DFT results

Tl2CsPBr6 (R3m, no. 160)
functional: r2SCAN+rVV10
convex hull distance ΔE_hull: 92 meV atom⁻¹
atomization energy per atom: 2.67 eV per atom
mass per unit volume: 4.67 g cm⁻³
formation energy with SOC: -0.843 eV per atom

Ba2ZnOsO6 (Fm-3m)
functional: r²SCAN
G: 61.5 GPa
Young modulus: 161 GPa
Poisson ratio: 0.31
mass per unit volume: 7.85 g cm⁻³
incompressibility K: 144 GPa
Ranganathan–Ostoja-Starzewski anisotropy index: 0.85

Ba2Pd4ZnGe3 (P-4m2)
functional: r²SCAN
absorptive part of the interband relative permittivity at 3 eV: 6.2
absorptive part of the interband relative permittivity at 5 eV: 6.1

CuF2 (Pbca, no. 61)
functional: r²SCAN
electron DOS effective mass: 24 m_e
electron effective density of states (Nc) at 300 K: 2.9e+21 cm⁻³
splitting between the lowest CB and the next like-spin CB: 0.00 eV
effective mass (holes): 5.1 m_e
valence-band density-of-states effective mass: 5.9 m_e
NV (300 K): 3.6e+20 cm⁻³

GaZn3Ti2 (Pmm2, no. 25)
functional: r²SCAN
mean atoms-in-molecules (AIM) basin volume for Ti: 11.8 Å³
mean atoms-in-molecules (AIM) basin volume for Zn: 16.2 Å³
mean atoms-in-molecules (AIM) basin volume for Ga: 17.8 Å³

antifluorite Be2C
functional: r²SCAN
number of 2p electrons per carbon atom in filled states: 3.6
occupied C 2p band centre relative to the VBM: -4.32 eV

In4P6N12S (Cm, no. 8)
functional: r²SCAN
effective mass of electrons: 1.40 m_e

Au2Pd4Sr (I4/mmm, no. 139)
functional: r²SCAN
partial DOS of Sr 4d states at EF per eV and Sr atom: 0.19
partial DOS of Pd 4d states at EF per eV and Pd atom: 0.27
partial DOS of Au 5d states at EF per eV and Au atom: 0.097